First-principles data

r2SCAN+D3(BJ) gives CaBiBS4 [C2/m] a volume of 23.0 Å³/atom.

r²SCAN predicts that Sr2Ca3Bi2O2 [P-4m2] has a volume of 26.3 Å³/atom.

r²SCAN gives Ta3NbAu8 [Immm] a volume of 17.1 Å³/atom.

r²SCAN gives CeRhP [I41md] a volume of 19.2 Å³/atom.